DFT results

According to DFT-PBEsol, a two-dimensional (2D) nanosheet of Fe2SSe (space group P4mm) (2L) (remark: doubtful) has a work function Φ of 4.8 eV.

At the WC level, the (11-20) surface of CdZnS2 (space group P3m1) (5.9 Å film) shows a surface energy of 0.5 J m⁻².

According to PET-OMat-S (machine-learned potential), HfSiC2 (space group P3m1) (remark: doubtful: the cell is unstable against strain in DFT) has a single-crystal elastic constant C44 of 6.27 GPa.

According to r2SCAN+rVV10, YRe2SiC (space group Cmcm) has a N(E) within ~0.4 eV of E_F of 0.453 states/eV per atom.